GGA-PBEsol gives W3MoO12 (space group I4mm) (ε_[110] = -2.4%, uniaxial) (remark: doubtful) a CBM effective mass of 0.23 m_0.
PW91 gives a 2D form of W2S3Se (strained +2% along both in-plane axes) a CBM effective mass of 0.30 m_0.